Within DFT (r2SCAN), Ag₂ScAlO₄ [No. 164] is found to have an electron effective mass in the ab plane of 0.97 m_e and an electron effective mass along c of 0.28 m_e. Hg₂CdO₂(SO₄) [No. 2] was studied in DFT (r2SCAN), where its effective electron mass at 5° to the a direction equals 0.36 m_e, its electron effective mass along an axis tilted 21 degrees from [011̄] equals 0.50 m_e and its electron effective mass along an axis tilted 19 degrees from [11̄1̄] equals 0.76 m_e. Within r²SCAN+rVV10, C14H12InN5O8 [Aea2] is found to have a m_e*[100] of 19 m_e and an electron effective mass along c of 29 m_e. Ag2B2Se3S [C2] was studied in DFT (r2SCAN), where its electron mass 29° off the ab-plane normal equals 0.25 m_e, its effective electron mass at 29° to the a direction equals 0.38 m_e and its effective electron mass in the b direction equals 0.41 m_e. Pb₄Zr₂Ta₂O₁₃ [No. 1] was studied in DFT (r2SCAN), where its effective mass of electrons (34° from the normal to the a–c plane) equals 0.37 m_e, its electron effective mass m_e* (40° off the b-axis) equals 0.41 m_e and its effective electron mass at 10° to the a direction equals 0.45 m_e. Within DFT (r2SCAN), KRhP₄O₁₂ [No. 12] is found to have an electron effective mass along c of 2.7 m_e. Within DFT (r2SCAN), SrSeF₆ [No. 166] is found to have an electron effective mass in the ab plane of 3.1 m_e and an electron effective mass along c of 1.4 m_e. V₂O₄(SO₄) [No. 62] was studied in r²SCAN+rVV10, where its m_e*[100] equals 0.60 m_e, its electron effective mass along c equals 7.2 m_e and its effective electron mass in the b direction equals 7.4 m_e.